Relaxed structures from a DFT study of the recoil ejection of AlF from the surface of initially bare Al(111), then modified (added F: 14.5 per nm²)

They can include metastable forms, forms that only their symmetry keeps from distorting, and reference structures, such as a clean host or a free molecule. Many lattices were held, and may come from another functional. Learned potentials proposed many of the starting structures, and made any amorphous part.

A slab (60 Al and 12 F atoms), relaxed in r2SCAN with the first 24 atoms held:
72
Lattice="9.7696 0 0 -4.8848 8.4608 0 0 0 27.7" pbc="T T F"
Al 3.256 0 2
Al 8.141 0 2
Al 0.814 1.41 2
Al 5.699 1.41 2
Al -1.628 2.82 2
Al 3.256 2.82 2
Al 0.814 4.23 2
Al 5.699 4.23 2
Al -1.628 5.641 2
Al 3.256 5.641 2
Al -4.071 7.051 2
Al 0.814 7.051 2
Al 1.628 0 4.303
Al 6.513 0 4.303
Al -0.814 1.41 4.303
Al 4.071 1.41 4.303
Al 1.628 2.82 4.303
Al 6.513 2.82 4.303
Al -0.814 4.23 4.303
Al 4.071 4.23 4.303
Al -3.256 5.641 4.303
Al 1.628 5.641 4.303
Al -0.814 7.051 4.303
Al 4.071 7.051 4.303
Al 2.43 4.201 6.623
Al -0.014 5.618 6.65
Al -2.447 7.017 6.623
Al 4.885 0 6.68
Al 2.419 1.39 6.671
Al 7.306 1.39 6.656
Al -0.017 2.776 6.673
Al 4.888 2.814 6.681
Al 7.315 4.202 6.681
Al 4.886 5.615 6.685
Al 2.444 7.043 6.667
Al 4.877 8.451 6.666
Al 8.111 0.021 9.015
Al 3.28 2.834 9
Al 8.106 2.81 9.034
Al 0.842 4.169 8.957
Al -1.7 5.61 9.012
Al 3.279 5.635 8.957
Al -4.05 7.041 8.999
Al 0.783 6.995 8.975
Al -1.681 8.454 8.985
Al 5.687 1.421 9.1
Al 0.765 1.402 9.217
Al 5.703 4.221 9.234
Al -0.705 4.312 11.15
Al 4.08 7.072 11.193
Al 1.656 5.651 11.299
Al -0.766 7.008 11.289
Al 1.649 8.419 11.255
Al 4.065 1.3 11.39
Al 1.774 2.838 11.389
Al 4.037 4.347 11.418
Al -3.209 8.339 11.506
F 6.968 1.324 12.41
F -1.102 3.172 12.473
F 4.445 1.63 13.247
F 4.395 4.107 13.203
F 1.516 0.161 13.342
F 1.398 2.645 13.267
F 8.943 0.749 13.708
Al 7.818 2.195 13.747
F 6.689 3.63 13.775
Al 0.703 1.436 14.347
Al 5.149 2.865 14.295
F 6.49 1.65 14.834
F -0.638 2.67 14.871
F 4.39 3.181 15.711
F 1.367 1.127 15.811
